With HSE, we obtain for BiSbSe3 in P2_1/m (remark: doubtful) a directionally averaged hole effective mass (harmonic mean) of 0.415 m₀.

With r²SCAN, we obtain for Pt3Se2 in R32 a N(E) within ~0.2 eV of EF of 0.368 states/eV per atom, a GH of 24.28 GPa, a Young's modulus E in the Hill approximation of 68.64 GPa, an elastic tensor component C11 of 185.9 GPa, an elastic tensor component C12 of 123.0 GPa and an elastic tensor component C13 of 87.74 GPa.

Calculations on SnHg2SiP4 in I-4 with HSE yield a volume of 23.2 Å³/atom.

Calculations on GdHO2 in P21/m with HSEsol yield a magnetic moment of 1.75 μ_B/atom.

Calculations on Cd6PtSr in P4/mmm with GGA-PBEsol yield a calculated E_gap of 0.00 eV.

Calculations on Hg2Cd2SSe3 in P3m1 with PET-MAD-S 1.6 (machine-learned potential) yield a minimum optical phonon frequency ω_min at the Γ point (imaginary modes negative) of 23.55 cm^-1.

With EAM (force field), we obtain for Ni4PdCo2Fe in P-4m2 a volume of 11.6 Å³/atom.

With AM05, we obtain for Pt4Al in I4/m (remark: doubtful: it includes the strain energy of another functional's geometry) a formation energy of -0.46 eV atom⁻¹.

Calculations on Ba3SiO in Pm-3m with LC-ωPBE yield a calculated Eg^dir of 3.616 eV.

Calculations on AlCu6Ti5 in Immm with GGA-PBEsol (remark: without LO-TO splitting) yield a maximum zone-center phonon frequency (no LO-TO splitting) of 322 cm^-1.

Calculations on MgAu4Ca5 in P4/mmm with r²SCAN yield a lattice parameter a of 3.649 Å, a lattice parameter c of 18.79 Å, a calculated density of 6.719 g/cm^3 and a mean nearest-neighbour distance of 3.145 Å.

With PET-OMat-S (machine-learned potential), we obtain for LaVNO in P4/mmm a volume of 15.3 Å³/atom.